DFT results

compound & symmetry & case & functional & volume [Å³ per atom] \\
\hline
cubic MgZrIrIn & F$\bar{4}$3m, no. 216 & -1.5% [110] uniaxial strain & TM & 17.6 \\